{"compound": "[Au(C2H8N2)(OH)] in water", "system": "linear, singlet, ligand bound by 1 amine N; ligand, in any protonation state: ethylenediamine", "method": "B3LYP-D4/C-PCM with 12 explicit outer waters", "mean bond length from Au to the ligand's amine N [Å]": 2.064, "mean bond length from Au to hydroxide [Å]": 2.026, "number of hydrogen bonds donated to the outer waters": 2, "number of hydrogen bonds accepted from the outer waters": 3}